formula & space group & system & method & remark & result \\
\hline
VSn2S6 & - & free-standing 2D crystal, biaxially strained in plane by +1% & LDA & - & work function 6.15 eV \\
Hf2MoMnAl2 & Amm2 & +2% equibiaxial strain in (010) & PBE & - & longest distance from Mo to its first shell of neighbours 3.100 Å; strain normal to the (010) plane -1.365 % \\
SnWO5 & Pmn21 & using the TiWO5 cell parameters & PBE & - & calculated smallest direct gap 1.136 eV \\
B2 LiMg & Pm-3m & under 6 GPa & PBE & without LO-TO splitting & highest zone-center phonon frequency 385 cm⁻¹ \\